{"compound": "Fe2Co5Ni3", "space_group": "P3m1", "method": "PET-OMat-S (machine-learned potential)", "bulk modulus [GPa]": 152}
{"compound": "Ce2N2Cl5", "space_group": "Cmmm", "system": "2 GPa", "method": "MACE-MPA-0 (machine-learned potential)", "volume [Å³ per atom]": 27.6}